Task: estimate the MS-B86bl result for BaSrInAsO6 (F-43m).
Answer: volume 13.2 Å³ per atom

Q: What does MACE-MPA-0 (machine-learned potential) give for CaMgAu2Ga (I-4m2)?
A: The volume is 21.7 Å³ per atom.

Task: estimate the DFT-HSE06 result for Ti2CO (R3m) (remark: doubtful: it includes the strain energy of another functional's geometry).
Answer: formation energy -1.86 eV per atom

Q: What does optB86b-vdW give for Hg3STeSe (Cc) (remark: doubtful: it includes the strain energy of another functional's geometry)?
A: The energy of mixing from Hg3SSe2 and Hg3STe2 in the Cc structure is 1.867 meV/atom.

Task: estimate the DFT-r2SCAN result for BaRh2GeAs (Fmm2).
Answer: volume 21.6 Å³ per atom

Task: estimate the PBEsol+DMFT result for sulvanite-type Cu3VTe4 (P-43m).
Answer: largest lasting moment of a d shell in the paramagnet 0.079 μB and largest instantaneous moment of a d shell 1.889 μB

Q: What does DFT-r2SCAN give for Pt8NiPd (P4/m) (-0.8% biaxial strain in the (001) plane) (remark: doubtful: the cells may be in different spin or electronic states, so their differences needn't come from the stated change; without LO-TO splitting)?
A: The highest zone-center phonon frequency is 195 cm⁻¹.

Task: estimate the DFT-PBEsol result for BeMg3SeTeS2 (Cm) (-1.6% uniaxial strain along [010]).
Answer: static dielectric constant 7.7

Q: What does DFT-r2SCAN give for half-Heusler TiPtGe (F-43m) (at 15 GPa)?
A: The volume is 16.3 Å³ per atom.

Q: What does MS-B86bl give for ZnAl5 (P-1) (remark: doubtful: the cells may differ in a second way, such as a distortion that only some of them made, so their differences needn't come from the stated change)?
A: The density of states within about 0.2 eV of the Fermi level is 0.360 states/eV per atom.

Task: estimate the DFT-HSE06 result for MoPt3Zn2 (P4/mmm).
Answer: volume 14.5 Å³ per atom

Q: What does PET-MAD-S 1.6 (machine-learned potential) give for GaAl3N3Sb (Cm)?
A: The shear modulus (Hill average) is 41.07 GPa, the Young's modulus (Hill average) is 107.0 GPa, the Poisson's ratio (Hill average) is 0.303, the longitudinal speed of sound in a polycrystal is 5.957 km/s, the transverse speed of sound in a polycrystal is 3.168 km/s and the elastic Debye temperature is 418.7 K.

Q: What does DFT (LDA) give for ZrPt2Ge3 (Pm) (remark: doubtful: it includes the strain energy of another functional's geometry)?
A: The formation energy is -0.33 eV per atom.

Task: estimate the DFT-HSE06 result for BaPtAuGe2 (I-4m2) (remark: without LO-TO splitting).
Answer: highest zone-center phonon frequency 186 cm⁻¹

Q: What does DFT-r2SCAN give for MnCo5Sb (P4/mmm) (remark: doubtful: it relaxed to a cell whose proportions differ from the given one's by over 8%)?
A: The calculated band gap is 0.00 eV.

Q: What does vdW-DF-cx give for Na2Li2SrP2 (R-3m)?
A: The mean electron effective mass is 0.39 electron masses.